crystal, case, method, remark, adsorption energy before reaction (negative if bound) [eV], reaction energy (from the separated reactants to the separated products) [eV], "reaction energy (from the separated reactants to the separated products, at the best site found) [eV]", "reaction energy (from the separated reactants to the adsorbed products, before desorption) [eV]", desorption energy of the gaseous product [eV]
α-cristobalite SiO2(101) with 4.9 single silanols per nm², "reaction O-Zr(C5H5)(NMe2)2* + NH3 → O-Zr(NH2)(NMe2)2* + CpH (co-reactant's ligand exchange; following O-H* + ZrCp(NMe2)3 → O-Zr(C5H5)(NMe2)2* + HNMe2; the grafted Zr is bonded to one O of the surface), 1.63 nm² cell", rev-vdW-DF2//r2SCAN+rVV10, not checked against measurements, -0.64, 1.03, 1.00, 0.52, 0.50